Calculated properties

We ran DFT-PBE on orthorhombic ordered Sn0.5Si0.5O2 (Cmmm) ((100) biaxial strain, ε_∥ = +1.6%, ε_⊥ = 0) (remark: without LO-TO splitting) and found that its highest zone-center phonon is 764 cm-1.